We ran r2SCAN on an isolated Ru atom dissolved interstitially in a-C:H (H atomic fraction 36%) (charge 0, mean over cells' lowest sites) (remark: not checked against measurements; the glass is a bond-switching model; the glass settled further in some cells) and found that its solution energy with respect to elemental bulk Ru is 2.62 eV and its solution energy relative to a free Ru atom is -3.65 eV. When one H2 molecule in non-crystalline HfSiO4 (at one cell's lowest site, centred 2.73 Å from the nearest atom of the undisturbed glass, closest contact H to O 2.54 Å) is calculated with PBE0-D3(BJ) on r²SCAN+rVV10 geometries (remark: not checked against measurements; a learned potential made the glass), the incorporation energy E_inc (free-gas reference, negative means bound) is -0.22 eV. When an extra Ru atom in amorphous Ru50Ti50 (relaxed from the largest voids, mean over sites) is calculated with r2SCAN (remark: not checked against measurements; a learned potential made the glass; the glass settled further at some sites), the solution energy with respect to elemental bulk Ru is -0.36 eV. When one C atom captured by the Os monovacancy in OsAl (Pm-3m, cubic) (C next to 2 Al and 3 Os, including the vacancy's formation, C taken from diamond, removed Os referred to the pure element) is calculated with PBEsol on rescaled r²SCAN geometries (remark: not checked against measurements), the heat of solution without zero-point correction is 2.85 eV. We ran rev-vdW-DF2 on r²SCAN+rVV10 geometries on one H2 molecule in non-crystalline Ga2O3 (at one cell's lowest site, centred 2.41 Å from the nearest atom of the undisturbed glass, closest contact H to O 2.16 Å) (remark: not checked against measurements; a learned potential made the glass; for the intact gas, which may also react with the glass) and found that its incorporation energy E_inc (free-gas reference, negative means bound) is 0.15 eV. We ran optB86b-vdW on r²SCAN geometries on a Sn-on-N substitution (SnN) in tantalum heminitride (Ta2N) (P-31m, trigonal) (the lowest of the inequivalent sites, rich limits set by the pure elements or spontaneous vacancies, ignoring other compounds) (remark: not checked against measurements) and found that its solution energy of Sn under Ta-rich conditions, relative to bulk Sn is 7.09 eV and its solution energy of Sn under N-rich conditions, relative to bulk Sn is 10.18 eV. When an extra Ga atom in hydrogenated amorphous carbon (a-C:H) with 36% H (charge 0, mean over cells' lowest sites) is calculated with r²SCAN+rVV10 on r²SCAN geometries (remark: not checked against measurements; the glass is a bond-switching model; charge or spin leaves the guest in some cells; the glass settled further in some cells), the solution energy with respect to elemental bulk Ga is 1.87 eV and the solution energy relative to a free Ga atom is -1.16 eV. When an extra Ru atom in amorphous GeSe2 (charge +2, Fermi level at mid-gap, mean over cells' lowest sites) is calculated with DD-PBE0 on r²SCAN geometries (remark: not checked against measurements; a learned potential made the glass; the guest binds to a flaw of the glass in some cells), the solution energy relative to a free Ru atom is -5.08 eV. When a Ru-on-Zr substitution (RuZr) in zirconium boride (ZrB2) (P6/mmm, hexagonal) (rich limits set by the pure elements or spontaneous vacancies, ignoring other compounds) is calculated with optB86b-vdW on r²SCAN geometries (remark: not checked against measurements; may not be converged with the cell's size), the solution energy of Ru under Zr-rich conditions, relative to bulk Ru is 4.47 eV and the solution energy of Ru under B-rich conditions, relative to bulk Ru is 1.31 eV. We ran r²SCAN+rVV10 on r²SCAN geometries on an interstitial Ge atom in fluorinated silicate glass (SiOF) containing 7% F (charge +1, Fermi level at mid-gap, mean over cells' lowest sites) (remark: not checked against measurements; the glass is a bond-switching model) and found that its solution energy with respect to elemental bulk Ge is 2.85 eV and its solution energy relative to a free Ge atom is -1.21 eV. We ran PBEsol on r²SCAN geometries on interstitial Cu in amorphous Y2O3 (charge 0, mean over cells' lowest sites) (remark: not checked against measurements; a learned potential made the glass; charge or spin leaves the guest in some cells; the glass settled further in some cells) and found that its solution energy with respect to elemental bulk Cu is 1.38 eV and its solution energy relative to a free Cu atom is -2.69 eV. We ran DD-PBE0 on r²SCAN geometries on an extra Sb atom in amorphous SiO2 (charge +2, Fermi level at mid-gap, mean over cells' lowest sites) (remark: not checked against measurements; a learned potential made the glass) and found that its solution energy relative to a free Sb atom is 1.49 eV. When interstitial Mo in amorphous NbN (relaxed from the largest voids, mean over sites) is calculated with RPBE on r²SCAN geometries (remark: not checked against measurements; a learned potential made the glass; the glass settled further at some sites), the solution energy with respect to elemental bulk Mo is 0.98 eV. When a Zr-on-Al substitution (ZrAl) in nickel monoaluminide (NiAl) (Pm-3m, cubic) is calculated with r2SCAN (remark: not checked against measurements), the Zr impurity formation energy, referenced to bulk Zr and bulk Al is 1.22 eV. We ran RPBE on r²SCAN geometries on an extra Cu atom in amorphous Cu50Ta50 (relaxed from the largest voids, mean over sites) (remark: not checked against measurements; a learned potential made the glass) and found that its solution energy with respect to elemental bulk Cu is 0.56 eV and its solution energy at the easiest hop's saddle against bulk Cu is 1.37 eV. When one Kr atom in borophosphosilicate glass (BPSG) with 3 B and 2 P atoms per 14 Si atoms (Si28B6P4O75 cell) (at one cell's lowest site, centred 3.06 Å from the nearest atom of the undisturbed glass, closest contact Kr to O 3.18 Å) is calculated with rev-vdW-DF2 on r²SCAN+rVV10 geometries (remark: not checked against measurements; the glass is a bond-switching model), the incorporation energy E_inc (free-gas reference, negative means bound) is -0.26 eV. We ran r²SCAN+rVV10 on rescaled r²SCAN geometries on interstitial B in RuAl (Pm-3m) (most stable site, B next to 2 Al and 4 Ru, B taken from B2H6 with release of H2) (remark: not checked against measurements) and found that its heat of solution without zero-point correction is 0.93 eV and its E_sol incl. r2SCAN ZPE is 0.61 eV. When a Rh-on-Si substitution (RhSi) in titanium disilicide (TiSi2) (Fddd, orthorhombic) is calculated with r2SCAN (remark: not checked against measurements), the Rh impurity formation energy, referenced to bulk Rh and bulk Si is 0.89 eV. We ran optB86b-vdW on r²SCAN geometries on an Ag-on-Ta substitution (AgTa) in tantalum(III) nitride (TaN) (P-6m2, hexagonal) (remark: not checked against measurements) and found that its Ag impurity formation energy, referenced to bulk Ag and bulk Ta is 5.08 eV. We ran r2SCAN on one excess In atom in hydrogenated a-Si with 10% H (charge +3, Fermi level at mid-gap, mean over cells' lowest sites) (remark: not checked against measurements; a learned potential made the glass; charge or spin leaves the guest in some cells) and found that its solution energy with respect to elemental bulk In is 1.70 eV and its solution energy relative to a free In atom is -0.70 eV. We ran optB86b-vdW on r²SCAN geometries on a Ru-on-Mo substitution (RuMo) in molybdenum monocarbide (MoC) (P-6m2, hexagonal) (rich limits set by the pure elements or spontaneous vacancies, ignoring other compounds) (remark: not checked against measurements) and found that its solution energy of Ru under Mo-rich conditions, relative to bulk Ru is 0.98 eV and its solution energy of Ru under C-rich conditions, relative to bulk Ru is 0.53 eV. We ran optB86b-vdW on r²SCAN geometries on a Sn-on-Zr substitution (SnZr) in zirconium(III) nitride (ZrN) (Fm-3m, cubic) (rich limits set by the pure elements or spontaneous vacancies, ignoring other compounds) (remark: not checked against measurements) and found that its solution energy of Sn under Zr-rich conditions, relative to bulk Sn is 5.89 eV and its solution energy of Sn under N-rich conditions, relative to bulk Sn is 3.07 eV. When the Al interstitial (Al_i) in nickel monosilicide (NiSi) (Pnma, orthorhombic) is calculated with PBEsol on r²SCAN geometries (remark: not checked against measurements; it pushes an atom of Ni off its site), the Al defect formation energy (reference: elemental bulk Al) is 2.21 eV. When interstitial Cu in amorphous Na2Si2O5 (charge +2, Fermi level at mid-gap, mean over cells' lowest sites) is calculated with HSE06 on r²SCAN geometries (remark: not checked against measurements; a learned potential made the glass), the solution energy relative to a free Cu atom is -1.74 eV.